First-principles data

Formula	Case	Theory	Remark	Bader charge per area on the O (positive = electron loss) [e/nm²]
Mo-terminated A15 Mo3Si(001) / 2.8 O atoms per nm² / Mo2Si-terminated A15 Mo3Si(001) junction	listed from the bottom up, close-packed rows parallel	r2SCAN	an idealized interface	-3.7
fcc rhodium (111) junction containing 28.4 oxygen atoms per square nanometre at the interface	listed from the bottom up, close-packed rows parallel, the two leads twinned	r2SCAN	an idealized interface	-26.4
junction of two C40-phase VSi2(0001) electrodes separated by a layer of O with an areal density of 2.8 atoms nm⁻²	listed from the bottom up, close-packed rows parallel	r2SCAN	an idealized interface	-4.7
the C40 NbSi2(0001) / 3.3 O atoms per nm² / C40 NbSi2(0001) junction	listed from the bottom up, close-packed rows parallel	r2SCAN	an idealized interface; a lower structure may exist	-5.6
bcc Mo(110) / 7.2 O atoms per nm² / hcp Ru(0001) junction	listed from the bottom up, matched at 14:15 surface cells, strained by up to 1.4%, each crystal's close-packed rows turned from the last one's by 11°	r2SCAN	an idealized interface	-8.9